First-principles data

[ωB97M-V/SMD//B3LYP-D4] the aqueous oxidation of the Ge-Si bond of GeH2(OH)-SiH3 (a cluster model of SiGe) by H2O2 with HF, 3 further explicit waters, etchant at 1 mol/L, its parts already together, multistep oxidation (remark: this method missed its lab check): electronic energy of the reactant complex relative to the isolated reactants = -32.6 kJ/mol, E(Int) − E(separated reactants), bond intact = -35.3 kJ/mol, electronic energy of the second transition state relative to the separated reactants (Ge-O forms, Si-O forms, Ge-Si breaks, O-O breaks and 2 H transfers) = 29.1 kJ/mol, electronic energy of the post-reactive complex measured from the reactants at infinite separation = -490.9 kJ/mol
[r²SCAN + harmonic transition-state theory] Ti in P63/mmc, He migration by the interstitial mechanism, in the fastest direction, along [001], under 1 bar of He, as if the solution stayed dilute and no compound formed (remark: not checked against measurements): log10 permeability in atoms/(m·s) at 100 °C = -26.5, log10 permeability in atoms/(m·s) at 400 °C = -7.0, log10 permeability in atoms/(m·s) at 800 °C = 2.2
[RPBE//r²SCAN+rVV10] α-quartz SiO2(10-10) with 7.6 vicinal silanols per nm², after replacing 0.8 OH per nm² by F, reaction OH(surface) + 1/2 F2(g) → F(surface) + 1/2 O2(g) + 1/2 H2(g), 1.31 nm² cell (remark: not checked against measurements): average reaction energy from zero to this coverage = -0.56 eV
[r²SCAN+rVV10//rev-vdW-DF2] atomic H adsorbed on Rh(211) precovered with 10.1 H per nm², 1.78 nm² cell (remark: the same calculation in rev-vdW-DF2 missed its lab check on clean surfaces; the slab's lower magnetic state isn't used): formation energy relative to H₂(g) = -0.49 eV
[r2SCAN] O interstitial near the amorphous HfO₂/amorphous InGaZnO₄ interface, 0.0 Å into the amorphous HfO2 from interface 1, bonded to 2 O at charge +2, bonded to 1 Ga + 1 Hf + 1 Zn at charge -2 (remark: one site in one model; the glass itself may hold the carrier; includes a wider rearrangement of the stack; the defect moves or rebonds away from this site; the same calculation in HSE06 missed its lab check): (+1/0) charge transition level above the a-InGaZnO₄ VBM = 0.30 eV
[r²SCAN molecular dynamics] initially bare monoclinic HfO2(-111), then modified (added HBr: 0.8 per nm²), recoil ejection of OH from the surface, kick along the outward normal to the group OH as a whole, which has 2 O-Hf bonds to the surface and whose O lies 1.11 Å below the highest atom, 1.31 nm² cell at 0 K, one trajectory after a recoil of 7.527 eV: magnetic moment summed over the atomic spheres of the OH at 69.89 fs = 0.53 μB
[harmonic transition-state theory on rev-vdW-DF2] the reaction MoI4* + SiH3* → MoI3* + SiH3I* on Mo/Si-terminated tetragonal MoSi2(110) (remark: this method missed its lab check on barriers): log10(kf/s⁻¹) at 200 °C, per site at unit coverages = 7.2, log10(kf/s⁻¹) at 300 °C, per site at unit coverages = 8.2, log10(kf/s⁻¹) at 400 °C, per site at unit coverages = 8.8, log10 of the site-normalized backward rate constant in s⁻¹ at unit coverages, 300 °C = 10.6
[rev-vdW-DF2] monolayer boron phosphide on a polar monolayer of α-In2Se3-type Ga2Se3, 2×2 on √3×√3 cells, rotated by 30°, the polar layer strained to fit, the polar layer's dipole away from boron phosphide, which lies on its sixfold side (remark: not checked against measurements; sensitive to the choice of valence shells): binding energy between the layers = 16.52 meV/Å^2, interlayer distance between facing atomic planes = 3.580 Å
[DD-RSH-CAM] Si₂CN₄ in Aea2, Rh_Si center: minimum Rh–N interatomic distance in charge state -1 = 1.95 Å, off-center distance of the Rh dopant, charge state -1 = 0.39 Å, minimum Rh–N interatomic distance in charge state -2 = 2.07 Å, off-center distance of the Rh dopant, charge state -2 = 0.40 Å, minimum Rh–N interatomic distance in charge state -3 = 2.17 Å, off-center distance of the Rh dopant, charge state -3 = 0.70 Å
[HSE06] Dy2O3 in Ia-3, interstitial Ti (remark: a lower state may be missing; this method missed its lab check on levels): zero-phonon transition energy for hole capture by the q = +2 defect = 2.92 eV, dFC (hole capture, initial charge state +2) = 1.24 eV, average phonon energy for hole capture in charge state +2 = 56 meV, lower-bound Huang-Rhys factor for capture of a hole by the defect with charge +2 = 22.3, ΔEb (classical, nonradiative hole capture, q = +2) = 0.57 eV, PL peak position for radiative hole capture by the +2 charge state = 1.68 eV
[harmonic transition-state theory on optB88-vdW//rev-vdW-DF2] the reaction SiH2I2* → SiHI2* + H* on Si-terminated C54-TiSi2(111) precovered with 10.3 CH3 per nm², 1.36 nm² cell (remark: the same calculation in rev-vdW-DF2 missed its lab check on clean surfaces' barriers; the surface itself rearranges; the layer rearranges into a lower form than its reference; the layer has a lower arrangement that the search missed; counts from the reactant's rearranged layer; may include a further rebuilding of the surface; the barrier may be too low, as DFT didn't follow the whole path): log10 k_fwd (s⁻¹) at 200 °C = -3.2, log10 k_fwd (s⁻¹) at 300 °C = -0.5, log10 k_fwd (s⁻¹) at 400 °C = 1.5
[HSE06 ΔSCF on r²SCAN+rVV10 geometries] bare non-crystalline Al₂O₃, surface Al atom (bonded to 4 O, and to Cl of the adsorbate; 1.0 Å below the adsorbate-free surface's top heavy atom) beside intact adsorbed TiCl4, coverage 0.90 per nm² (remark: its lab check passed, but had no case like this; one small patch, and a learned potential made the glass; its calibration, in a metal, may not carry over; at best metastable, as a reacted form is lower): Al 2p3/2 core ionization energy (relative to the vacuum level of the surface with no adsorbate, calibrated using one experimental peak) = 80.54 eV